Simulation summary

## ordered AlP0.5As0.5 in P3m1, (0001) in-plane biaxial strain of +2.4%
GFN1-xTB (tight binding) results
average volume per atom: 22.2 Å³/atom

## Tl2Ga2AlAs5 in R3m
PET-OMAD-S (machine-learned potential) results
average volume per atom: 25.7 Å³/atom

## BePbSb2 in I-42d
AM05 results
average volume per atom: 29.0 Å³/atom

## La2SbTe in C2/m
N12 results
average volume per atom: 33.1 Å³/atom

## LiAg2Si in Fm-3m
AM05 results
average volume per atom: 14.7 Å³/atom

## HfNi2Si2 in I4/mmm
r2SCAN+rVV10 results
average volume per atom: 13.2 Å³/atom

## B2NP in P-4m2, +1% biaxial strain in the (001) plane
GFN1-xTB (tight binding) results
average volume per atom: 9.0 Å³/atom

## TaW in Cmmm
MS-PBEl results
average volume per atom: 16.6 Å³/atom